Calculated properties

YAgSn (P6<sub>3</sub>mc, No. 186) was studied in GGA-PBEsol, where its calculated electronic band gap equals 0.0 eV.

YHCl<sub>2</sub> (P6<sub>3</sub>/mmc, No. 194) was studied in DD-RSH-CAM, where its calculated electronic band gap equals 6.6 eV.

Within GAM, AlInBAs₃ (Pm, no. 6) (ordered, space group Pm, 67% unlike pairs) is found to have a calculated electronic band gap of 0.0 eV.

Within CAM-B3LYP, Cs2CaMn2Te4 (C2/m) (+2.4% biaxial strain in the (010) plane) is found to have a calculated electronic band gap of 5.5 eV.

Within r²SCAN, FeCoPb (P6<sub>3</sub>/mmc, No. 194) is found to have a calculated electronic band gap of 0.0 eV.

Within HSE06+D3(BJ), C6H14P4O4Te2 (P-1) (-1.2% biaxial strain in the (001) plane) is found to have a calculated electronic band gap of 1.1 eV.

BaPtS<sub>3</sub> (P6<sub>3</sub>/mmc, No. 194) was studied in r²SCAN, where its calculated electronic band gap equals 0.9 eV.

MnFe<sub>4</sub>Co<sub>2</sub>Pt (I4/mmm, No. 139) (lattice fixed to that of MnFe<sub>4</sub>Co<sub>2</sub>Ni) was studied in PBEsol+DMFT, where its calculated electronic band gap equals 0.0 eV.

Within HSE06+D3, C<sub>12</sub>H<sub>4</sub>N<sub>2</sub>S<sub>2</sub> (P-1, No. 2) is found to have a calculated electronic band gap of 1.3 eV.

Ag8Ni (I4/mmm) (on the lattice of Pt8Ni) was studied in HSE, where its calculated electronic band gap equals 0.0 eV.

BiAsS3 (R3m) was studied in HISS+SOC, where its calculated electronic band gap equals 1.3 eV.

Ca4Hf3O10 (I4/mmm) was studied in MGGAC, where its calculated electronic band gap equals 4.4 eV.